Simulation summary

lead cadmium telluride (PbCd₅Te₆) in R3, #146 by SOGGA -> E_f -0.26 eV/atom
Nb-Pt compound NbPt₂ in I4/mmm, #139 by LDA -> electronic density of states near the Fermi level (within about 0.2 eV) 0.476 states/eV per atom, avg. Fermi velocity v_F 4.747 10⁵ m/s